Simulation summary

K₂FeO₄ (potassium ferrate) in Pnma, orthorhombic was studied in r2SCAN+U (remark: the magnetic order is undecided), where its net magnetization equals 0.00 μB per atom.